DFT results

DFT-r2SCAN gives Zr2Cr30P19 (P-6) (remark: metallic, and in good metals electrons carry most of the heat) a bulk/shear modulus ratio of 1.12, a speed of longitudinal sound waves of 6.52 km s⁻¹, a v_t of 4.16 km s⁻¹, a mean acoustic wave velocity of 4.58 km s⁻¹, a Debye temperature T_D of 582 K and a κ_min of 1.5 W m-1 K-1. DFT-r2SCAN gives the 119Sn Mössbauer effect in MgInSn2 (P4/mmm) a tin isomer shift referenced to SnO2 or CaSnO3 of 2.67 mm/s, a QS(Sn) of 0.41 mm/s, an electric field gradient V_zz at Sn of -4.90 ×10²¹ V/m² and an asymmetry parameter η of the Sn EFG tensor of 0.00. DFT-r2SCAN gives BaGa2Si2 (Cmcm) (remark: metallic, and in good metals electrons carry most of the heat) a bulk/shear modulus ratio of 1.52, a speed of longitudinal sound waves of 4.79 km s⁻¹, a v_t of 2.83 km s⁻¹, a mean acoustic wave velocity of 3.14 km s⁻¹, a Debye temperature T_D of 329 K and a κ_min of 0.72 W m-1 K-1. DFT-r2SCAN gives MgZrZnAl (Pmmm) a Zr-4d N(E_F) per eV per Zr atom of 0.96, a Zn-3d N(E_F) per eV per Zn atom of 0.010 and an Al-3p N(E_F) per eV per Al atom of 0.16.